## SnSiP2 (space group Cm)
r2SCAN+D3(BJ) results
average volume per atom: 23.4 Å³/atom

## SnV2 (space group I4/mmm)
MACE-MPA-0 (machine-learned potential) results
average volume per atom: 16.0 Å³/atom

## Al3InP3Sb (space group Pmm2), -3% equibiaxial strain in (001)
GGA-PBEsol results
average volume per atom: 22.9 Å³/atom

## GaAuPdHf (space group F-43m)
r2SCAN+rVV10 results
average volume per atom: 16.8 Å³/atom

## Cd2OTe (space group Pnma)
HSE results
average volume per atom: 22.9 Å³/atom

## HgAg2GeSe3Te (space group Cm)
r²SCAN results
average volume per atom: 27.9 Å³/atom

## cobalt diboride (space group Pmmn)
r²SCAN results
average volume per atom: 7.7 Å³/atom

## CuSiSO2 (space group Pmc2_1)
r2SCAN+D3(BJ) results
average volume per atom: 14.1 Å³/atom

## Ru3Sc3Ge2Si (space group P-62m)
MACE-MPA-0 (machine-learned potential) results
average volume per atom: 16.0 Å³/atom

## Zn2BC2 (space group I4/mmm)
r²SCAN results
average volume per atom: 10.6 Å³/atom

## CsGaSe2 (space group C2/c)
GGA-PBEsol results
average volume per atom: 33.3 Å³/atom

## Li2SnN2 (space group P-3m1)
GGA-PBEsol results
average volume per atom: 10.0 Å³/atom